DFT results

optB88-vdW gives hexagonal Ti4ZnInO2 in P-6m2, no. 187 a volume of 13.8 Å³/atom.